Within DFT-HSE06, As substituting for N paired with Cd substituting for Ga in wurtzite GaN (charge 0, spin 1/2, about Cs symmetry) is found to have a net unpaired spin on all arsenic atoms combined of 0.49 electrons, a net unpaired spin on all cadmium atoms combined of 0.10 electrons, a net unpaired spin on all gallium atoms combined of 0.04 electrons and a net unpaired spin on all nitrogen atoms combined of 0.37 electrons.